Ba2InSbP in P21/m, #11 | HSE06 hybrid DFT | N(E) within ~0.2 eV of EF: 0.337 states/eV per atom
CrCo3 in Pmmn, #59 | GGA-PBEsol (remark: doubtful) | density: 9.324 g cm⁻³ | average nearest-neighbor distance: 2.405 angstrom | unit-cell edge length a: 3.901 angstrom | cell length b: 4.908 angstrom | unit-cell parameter c: 4.257 angstrom | ⟨dNN⟩ (Co site, 12-fold coordination): 2.433 angstrom
Sr2In3GaO8 in R-3m, #166 | HSE06 hybrid DFT | heat of formation: -2.00 eV/atom
Nb5WC3N3 in P3m1, #156, biaxially strained by -1.5% in the (10-10) plane | BEEF-vdW | N(E) within ~0.4 eV of EF: 0.381 states/eV per atom